Computed values

## zinc sulfide (F4̄3m, no. 216), tensile loading in the [110] direction, uniaxial stress state
r²SCAN results
Zn-S bond length (most elongated bond of this type) under a tensile strain of 0%: 2.335 Å
Zn-S bond length (most elongated bond of this type) under a tensile strain of 1%: 2.341 Å
Zn-S bond length (most elongated bond of this type) under a tensile strain of 2.5%: 2.350 Å
Zn-S bond length (most elongated bond of this type) under a tensile strain of 5%: 2.367 Å
Zn-S bond length (most elongated bond of this type) under a tensile strain of 7.5%: 2.387 Å
Zn-S bond length (most elongated bond of this type) under a tensile strain of 10%: 2.409 Å